Calculated properties

Pu2Ni2Sn (100) surface [P4/mbm], film 7.0 angstroms in thickness / optPBE-vdW (remark: not the ground state) / work function: 3.2 eV
NbMoSi (001) surface [Pnma], film 8.0 angstroms in thickness / SCAN+rVV10 / work function: 4.6 eV
La3Cr2N6 [I4/mmm], (101) surface, 3.7 Å film / GGA-PBEsol / work function: 3.1 eV
Ti6GeSi2 (10-10) surface [P-62m], film 17.8 angstroms in thickness / GGA-PBEsol / work function: 4.0 eV
Y6P5As (010) surface [C2/m], film 17.9 angstroms in thickness / r²SCAN / work function: 3.8 eV
ScTeSe (010) surface [Cmcm], film 14.5 angstroms in thickness / SOGGA / work function: 6.0 eV
Hf2NbMoC4 (11-20) surface [R3m], film 8.0 angstroms in thickness / AM05 / work function: 3.4 eV
PdZrAs2, (100)-oriented film, roughly 8 angstroms thick, using the ordered phase's crystallographic axes, outermost palladium atoms replaced by zinc / WC (remark: doubtful) / work function: 4.4 eV